Calculated properties

With DFT (PBEsol), we obtain for H diffusion along the Σ5 (001) twist grain boundary in fcc Cu (remark: the same calculation in r2SCAN missed its lab check) an Arrhenius activation energy for diffusion along [310], including any point-defect formation term of 0.28 eV, an Arrhenius activation energy for diffusion along [-130], including any point-defect formation term of 0.28 eV, a minimum activation energy over directions, referenced to bulk diffusion of -0.13 eV and an activation enthalpy of s·δ·Dgb relative to volume diffusion, lowest-energy direction of -0.26 eV. With LC-ωPBE-D3(BJ)/SMD//B3LYP-D4, we obtain for the attack of OH⁻ on SiF₃-CH₂Si(OH)₃ (a cluster representing SiC or SiCO) with Si–C cleavage in water (3 further explicit waters, etchant at 1 mol/L, associative path) (remark: this method missed its lab check) an activation free energy at 25 °C (largest rise from the reactants or any earlier minimum, on or off the pathway) of 139.2 kJ/mol and a log10(k_Eyring/s⁻¹) per bond at 25 °C with 1 mol/L etchant of -11.6. Calculations on N substituting for O in ordered Hf₀.₅Zr₀.₅O₂ (Pc) (on the O site with 1 Hf + 2 Zr neighbours at a mean 2.11 Å, net spin 0 μB at charge +3 and 1 μB at charge +2, in a metastable form at charge +2) with HSE06 hybrid DFT (remark: it has rearranged away from the named sites; a lower electronic state was found; such energies were too low in their lab check) yield an Eem for electron capture at q = +3 (vertical, if radiative) of 0.35 eV. Calculations on the I interstitial in Ni₃Si (trinickel silicide) (Pm-3m) (most stable site, I takes a site of Si and pushes that atom out, I next to 12 Ni, host Ni/Si displaced off the lattice sites) with r2SCAN meta-GGA yield a net Bader charge of iodine of 0.01 e and a volume of the I atom's Bader basin of 16.8 Å3. Calculations on the band of the antisymmetric C-H stretch of CH3 bonded to N (the 3rd highest in wavenumber of 3 such; one mode per cell) at the reacting site before the step O-H* + (O)2Hf(NEtMe)2* → (O)3Hf(NEtMe)* + HNEtMe (earlier: Hf(NEtMe)4 binds at O-H and loses NEtMe as HNEtMe, then the grafted group loses NEtMe as HNEtMe to another O-H) on amorphous SiO₂ slab bearing 4.1 OH per square nanometer of surface (1.5 nm² cell) with DFT (PBEsol) (remark: such values missed their lab check in r2SCAN+rVV10; one small patch, and a learned potential made the glass) yield a harmonic vibrational frequency of 2917 cm^-1. With r2SCAN molecular dynamics, we obtain for one impact of a neutral 35 eV Ar atom on clean W(110) surface (incident along the normal, aimed at a point 0.1 Å from the middle of the widest gap between the top atoms, on a line that passes 1.57 Å from W at the top and 1.73 Å from W at the top, slab at 0 K) (remark: one trajectory, not a mean) a kinetic energy of the scattered Ar of 6.35 eV, an E_out/Ein for reflected Ar of 18.1 %, an angle between the outgoing direction of the reflected Ar and the surface normal of 4 degrees and an angle between the incoming and outgoing velocity vectors of the reflected argon of 176 degrees. Calculations on gaseous Al(OMe) (name: methoxoaluminium) with G0W0@ωB97X-D3(BJ)//ωB97X-D3(BJ) yield a binding energy of occupied level 1 counted down from the HOMO, degenerate levels counted once of 8.9 eV. With RPBE//r2SCAN+rVV10, we obtain for a neutral Al atom on In's site in unpassivated clean InAs(110) surface (1.57 nm² cell) (remark: r2SCAN+rVV10 missed its lab check) an E_seg (layer 6 → top layer), negative if favorable of 0.32 eV, a ΔE_seg from layer 6 to layer 2, negative when the atom prefers layer 2 of 0.01 eV, an E(layer 3) − E(layer 6) of -0.02 eV and a segregation energy from layer 6 to layer 4, negative if favorable of 0.00 eV. With PBEsol on rescaled r2SCAN geometries, we obtain for a freestanding NW (wire axis ∥ [100], D = 1.21 nm) of NbP (niobium phosphide) (I4₁md) (24 atoms per repeat, as Nb12P12) (remark: functionals differ widely on its moments) a Fermi-level DOS per atom of 0.620 states/(eV atom). With r2SCAN with HSE06 band edges, we obtain for Be on Mg's site in MgAl2O4 spinel (Fd-3m) (in the growth that favours it most, with chemical potentials relative to the elements of -0.36 eV for Be and -0.42 eV for Mg) (remark: not checked against measurements) a formation energy in the +2 charge state with the Fermi level at the valence band maximum of 0.14 eV, a formation energy in the 0 charge state with the Fermi level at the valence band maximum of 0.67 eV and a ΔHf (EF = E_VBM + Eg/2) of 0.67 eV. With HSE06 on r2SCAN geometries, we obtain for GaN (P63mc) with Zr on 2.78% of the Ga sites (1.2×10²¹ cm⁻³) (periodic array of neutral dopants, at the undoped r2SCAN lattice, no spin-orbit coupling) (remark: this method missed its lab check) an EF − EV of 4.491 eV, a shift of the absorption edge to higher energy of 1.491 eV, an optical effective mass of electrons m*_opt of 0.449 m₀ and an ωp (unscreened) of 1.94 eV. With r2SCAN meta-GGA, we obtain for an In atom (bonded to 5 O; 2.29 Å from the defect) at an O vacancy (charge 0; the missing O was bonded to 2 In and 2 Zn; nearest metals Zn at 2.1 Å, Zn at 2.2 Å, In at 2.3 Å, In at 2.6 Å and Zn at 3.3 Å) in amorphous ternary oxide containing indium and zinc in a mole ratio of 1 to 2 (remark: such values missed their lab check, which had only other elements; a learned potential made the glass) a C_Q (e²qQ/h) of ¹¹⁵In of -275 MHz and a quadrupolar asymmetry parameter ηQ of 0.38. Calculations on GaP (F-43m) with Ge on 3.12% of the P sites (7.7×10²⁰ cm⁻³) (periodic array of neutral dopants, at the undoped r2SCAN lattice, no spin-orbit coupling) with LAK on r2SCAN geometries (remark: not checked against measurements) yield a computed host Eg without dopants of 2.245 eV. With r2SCAN meta-GGA, we obtain for an O atom (bonded to 2 Ga and 1 Zn; 3.10 Å from the defect) at an O vacancy holding one H (charge +1; as H on metal; the missing O was bonded to 2 Ga and 2 Zn; nearest metals Ga at 2.2 Å, Zn at 2.4 Å, Ga at 2.4 Å, Zn at 2.6 Å and Ga at 3.5 Å) in amorphous ternary oxide containing gallium and zinc in a mole ratio of 2 to 1 (remark: not checked against measurements; a learned potential made the glass; without the cell's charged background, about 0.2 eV higher per unit of positive charge; with the core hole its sign may differ) an O 1s XPS binding energy shift (initial-state approximation) referenced to the mean of all O sites in the defect-free film of 0.22 eV and a ΔEB(O 1s, initial state) with respect to the same site in the defect-free cell of 0.44 eV. Calculations on an In atom (bonded to 6 O; 3.56 Å from the defect) at an O vacancy holding two H (charge 0; as two H on metals; the missing O was bonded to 2 In and 2 Ga; nearest metals In at 1.9 Å, Ga at 2.1 Å, In at 2.1 Å, Ga at 2.9 Å and Ga at 3.4 Å) in amorphous ternary oxide containing indium and gallium in a mole ratio of 2 to 1 with r2SCAN meta-GGA (remark: such values missed their lab check, which had only other elements; a learned potential made the glass; includes a lasting rearrangement of the glass) yield a C_Q (e²qQ/h) of ¹¹⁵In of -210 MHz and a quadrupolar asymmetry parameter ηQ of 0.76. Calculations on the reaction CH2CO* → CH2C* + O* on Rh(100) with rev-vdW-DF2 (remark: not checked against measurements) yield a ΔE_rxn (species adsorbed separately) of 0.06 eV. With optB88-vdW//rev-vdW-DF2, we obtain for the reaction Ru(dmbd)(CO)3* → Ru(CO)3* + dmbd* on Al-terminated RuAl(100) precovered with 22.3 Ru per nm² (1.61 nm² cell, dmbd: 2,3-dimethylbutadiene) (remark: the same calculation in rev-vdW-DF2 missed its lab check on clean surfaces' barriers; the surface itself rearranges; the layer rearranges into a higher form than its reference, and a lower one may exist; the search may have missed a lower arrangement of the layer; no saddle was found on the path) a maximum energy along the proposed reaction path, relative to the gas-phase reactant of -5.03 eV. With HSE06 hybrid DFT, we obtain for Rh substituting for Hf in baddeleyite-type hafnium oxide (charge +2, spin 3/2, about C1 symmetry, nucleus: O with 3 Hf at 2.16 to 2.21 Å, 2.85 Å from the atom with the most spin) (remark: a lower, rearranged state exists) an oxygen-17 hyperfine interaction tensor eigenvalue closest to zero of 23.2 MHz, a ¹⁷O A-tensor eigenvalue of intermediate magnitude of 24.1 MHz, an oxygen-17 hyperfine interaction tensor eigenvalue farthest from zero of -96.4 MHz and a core-polarization contribution to the ¹⁷O isotropic hyperfine coupling constant of 34.3 MHz. With harmonic transition-state theory on r2SCAN+rVV10//rev-vdW-DF2, we obtain for Mo((CH₃)₃CN)2(N(CH₃)₂)2* → Mo((CH₃)₃CN)(N(CH₃)₂)2* + (CH₃)₃CN* on Mo(110) at an B precoverage of 24.0 nm⁻² (1.75 nm² cell) (remark: the same calculation in rev-vdW-DF2 missed its lab check on clean surfaces' barriers; the saddle has no imaginary mode on a rigid slab; the surface itself rearranges; the search may have missed a lower arrangement of the layer; DFT didn't follow the whole path; may be too fast, as any rise to the separated fragments isn't counted) a decadic logarithm of the forward rate coefficient in s⁻¹ at 200 °C of -0.2, a decadic logarithm of the forward rate coefficient in s⁻¹ at 300 °C of 2.3, a decadic logarithm of the forward rate coefficient in s⁻¹ at 400 °C of 4.0 and a log₁₀ of the surface reaction probability per collision from the gas phase at 300 °C of 0.0. With PBEsol ΔSCF on r2SCAN geometries, we obtain for Mg on Al's site next to S on N's site in wurtzite AlN (P63mc) (charge 0, atom: S with 3 Al at 2.19 Å and 1 Mg at 2.34 Å, part of the defect) (remark: such values missed their lab check, which had only other elements) a S 2p XPS chemical shift vs. S on the N site (q = +1) of -0.76 eV. With ωB97M-V//ωB97X-D3(BJ), we obtain for the exchange reaction WBr₅(g) + TiCl₄(g) → WBr₄Cl(g) + TiBrCl₃(g) (remark: not checked against measurements; strong spin-orbit coupling is left out) a H(TS) − H(separated reactants) at 298 K, doublet path, step 2 of 2 of -15.8 kJ/mol. Calculations on the bimolecular gas-phase insertion step SiH₂ + W(CH₃)₆ → W(SiH₂CH₃)(CH₃)₅ with ωB97M-V//ωB97X-D3(BJ) (remark: this method missed its lab check on transition metals' reaction enthalpies) yield a 298 K reaction enthalpy of -275.4 kJ/mol, a Gibbs free energy of the products relative to the reactants at 100 °C and 1 bar of -217.0 kJ/mol, a Gibbs free energy of the products relative to the reactants at 200 °C and 1 bar of -201.0 kJ/mol, a Gibbs free energy of the products relative to the reactants at 300 °C and 1 bar of -185.2 kJ/mol and a Gibbs free energy of the products relative to the reactants at 400 °C and 1 bar of -169.4 kJ/mol. Calculations on a Ga atom (bonded to 5 O at 1.83 to 1.98 Å) in amorphous ternary oxide containing gallium and zinc in a mole ratio of 5 to 1 (defect-free, quenched sample 4) with LAK on r2SCAN geometries (remark: such values missed their lab check; a learned potential made the glass) yield a C_Q (e²qQ/h) of ⁷¹Ga of -6.7 MHz. Calculations on the Os interstitial in ZrN (zirconium nitride) (Fm-3m) with RPBE on r2SCAN geometries (remark: not checked against measurements; it pushes an atom of N off its site) yield a solution energy of Os relative to bulk Os of 9.54 eV. Calculations on a defect pair of Li substituting for Ga and Hf substituting for Ga in beta-gallium oxide (charge -1, on the Ga site with 6 O at 1.94 to 2.07 Å) with r2SCAN meta-GGA (remark: such values missed their lab check) yield an initial-state O 1s core-level binding energy shift relative to the pristine crystal for an atom 3.3 Å from the defect center of -1.38 eV, an initial-state O 1s core-level binding-energy shift relative to the perfect crystal (single atom 3.4 Å from the defect center, lower value of the 2 inequivalent sites at that distance) of -1.09 eV, an initial-state chemical shift of the oxygen 1s binding energy, referenced to the perfect lattice, for the atom with the higher value of 2 distinct kinds lying 3.4 Å from the centre of the defect of -0.14 eV and an initial-state O 1s core-level binding energy shift relative to the pristine crystal for an atom 3.5 Å from the defect center of -0.28 eV. With r2SCAN with semicore states, we obtain for an O atom (bonded to 1 In and 3 Ga at 1.87 to 2.41 Å) in non-crystalline In–Ga–Zn oxide with [In]:[Ga]:[Zn] = 1:2:1 (defect-free, quenched sample 8) (remark: such values missed their lab check; a learned potential made the glass) an oxygen-17 quadrupolar coupling C_Q of 3.63 MHz. With r2SCAN meta-GGA, we obtain for CdTe (cadmium telluride) (F-43m) (in uniaxial strain normal to (111), lateral lattice held) an in-plane normal stress along [1-10] at maximum stress (tension positive) of 1.85 GPa, a normal stress along the in-plane direction transverse to [1-10] at the highest stress (tensile positive, compressive negative) of 1.85 GPa, a min. Cd-Te distance at max. stress (neighbors defined at zero strain) of 2.9 Å and a longest Cd-Te distance at maximum stress among pairs that are neighbours in the undeformed lattice of 3.19 Å. With r2SCAN+rVV10, we obtain for an isolated GaN(0001) slab of 6 cation planes built from the P6_3mc wurtzite phase (2×2 cell, with 2 × (OH⁻ added on the positive face and H⁺ added on the negative face) per 35 Å² cell) (remark: not checked against measurements) an avg. O bond length (O CN = 4, positive polar face) of 1.99 Å and an average q_Bader of O bound to 4 cations (P+ face) of -1.33 e. Calculations on an O atom (neighbours Zn at 1.95 Å (which has 4 O), Zn at 1.97 Å (4 O), Zn at 2.00 Å (4 O), Zn at 2.14 Å (4 O)) in amorphous ternary oxide containing gallium and zinc in a mole ratio of 1 to 5 (defect-free, quenched sample 5) with r2SCAN meta-GGA (remark: not checked against measurements; a learned potential made the glass) yield an O 1s XPS binding energy shift (initial-state approximation) referenced to the mean of all O sites in the defect-free film of 0.03 eV. Calculations on an O atom (of a hydroxyl; neighbours Zn at 1.94 Å (which has 4 O), Zn at 2.14 Å (5 O), Zn at 2.16 Å (4 O); H at 0.967 Å; 0.97 Å from the defect) at interstitial H (charge +1; as a hydroxyl; nearest metals Zn at 2.5 Å, Zn at 2.6 Å, Zn at 2.6 Å, Zn at 2.9 Å and Zn at 3.0 Å) in non-crystalline In–Ga–Zn oxide with [In]:[Ga]:[Zn] = 1:1:2 with r2SCAN with half a core hole (remark: such values missed their lab check; a learned potential made the glass; includes a lasting rearrangement of the glass) yield a change in oxygen K-edge X-ray absorption onset energy from that of the same atom without the defect of 1.92 eV and a shift in the center of gravity of the O K-edge absorption relative to the same atom without the defect of 1.66 eV. Calculations on an H atom (neighbours Ga at 1.73 Å (which has 4 O), Ga at 1.75 Å (3 O); nearest O at 2.48 and 2.58 Å) at an O vacancy holding two H (charge +2; as one H on metal and a hydroxyl; the missing O was bonded to 3 Ga; nearest metals Ga at 1.9 Å, Ga at 2.0 Å, Ga at 2.4 Å, In at 3.3 Å and Ga at 3.3 Å) in amorphous ternary oxide containing indium and gallium in a mole ratio of 1 to 1 with HSE06 on r2SCAN geometries (remark: such values missed their lab check, which had only other elements; a learned potential made the glass) yield a NQCC C_Q for ²H of 0.079 MHz and a quadrupolar asymmetry parameter ηQ of 0.16. Calculations on the gas-phase addition of CH₃OH to MoO₂(acac)2 giving MoO(CH₃O)(acac)2(OH) (acac: acetylacetonate) with transition-state theory with Eckart tunneling on ωB97M-V//ωB97X-D3(BJ) (remark: not checked against measurements; part of the path wasn't followed, so the barrier may be higher; may be far slower at low pressure) yield a common logarithm of the high-pressure limiting rate coefficient in cm³ molecule⁻¹ s⁻¹ at 100 °C of -28.4, a common logarithm of the high-pressure limiting rate coefficient in cm³ molecule⁻¹ s⁻¹ at 200 °C of -25.7, a common logarithm of the high-pressure limiting rate coefficient in cm³ molecule⁻¹ s⁻¹ at 300 °C of -23.9 and a common logarithm of the high-pressure limiting rate coefficient in cm³ molecule⁻¹ s⁻¹ at 400 °C of -22.6.